Simulation summary

InCd<sub>5</sub>Cu<sub>2</sub>S<sub>8</sub> (P-42m) was studied in DFT-r2SCAN, where its shear modulus equals 17 GPa and its Young's modulus equals 47 GPa.
CrSb<sub>2</sub>O<sub>6</sub> (C2/c) was studied in r2SCAN+U, where its shear modulus equals 97 GPa and its Young's modulus equals 244 GPa.
YLaTeO<sub>6</sub> (P2<sub>1</sub>2<sub>1</sub>2<sub>1</sub>) was studied in DFT-r2SCAN, where its shear modulus equals 55 GPa and its Young's modulus equals 145 GPa.
LiTiSiN3 (Cc) was studied in DFT-r2SCAN, where its shear modulus equals 73 GPa and its Young's modulus equals 182 GPa.
K<sub>2</sub>AgHF<sub>2</sub>I<sub>2</sub> (C222<sub>1</sub>) was studied in r2SCAN+rVV10, where its shear modulus equals 9 GPa and its Young's modulus equals 23 GPa.
Within r2SCAN+U, Mo<sub>4</sub>K<sub>3</sub>O<sub>12</sub> (R-3) is found to have a shear modulus of 17 GPa and a Young's modulus of 42 GPa.
Al<sub>2</sub>N (R3m) was studied in DFT-r2SCAN, where its shear modulus equals 63 GPa and its Young's modulus equals 163 GPa.
Al<sub>5</sub>LiSb<sub>5</sub>I (R3m) was studied in r2SCAN+rVV10, where its shear modulus equals 25 GPa and its Young's modulus equals 64 GPa.
Within DFT-r2SCAN, TiNbIr2B5 (P-3m1) is found to have a shear modulus of 119 GPa and a Young's modulus of 309 GPa.
K$_{2}$ZnS$_{2}$ (Ibam) was studied in DFT-r2SCAN, where its shear modulus equals 13 GPa and its Young's modulus equals 34 GPa.
Sc<sub>2</sub>CaO<sub>3</sub>F (Cmcm) was studied in DFT-PBEsol, where its shear modulus equals 74 GPa and its Young's modulus equals 188 GPa.
Within DFT-r2SCAN, GeNb<sub>2</sub>MoS<sub>6</sub> (P6<sub>3</sub>22) is found to have a shear modulus of 52 GPa and a Young's modulus of 126 GPa.
Within r2SCAN+rVV10, Ta<sub>3</sub>In<sub>2</sub>S<sub>6</sub> (R32) is found to have a shear modulus of 32 GPa and a Young's modulus of 75 GPa.
Os<sub>3</sub>Nd<sub>2</sub>CaSi<sub>9</sub> (Cmmm) was studied in DFT-r2SCAN, where its shear modulus equals 55 GPa and its Young's modulus equals 144 GPa.
Bi6Zn2Te4Se2S5 (P-3m1) was studied in r2SCAN+rVV10, where its shear modulus equals 19 GPa and its Young's modulus equals 48 GPa.
Si<sub>3</sub>C<sub>5</sub> (P-43m) was studied in r2SCAN+rVV10, where its shear modulus equals 233 GPa and its Young's modulus equals 536 GPa.